Simulation summary

ordered W0.125Mo0.875N [P3m1], -4.5% (0001) biaxial strain; revTPSS; computed E_g: 0.00 eV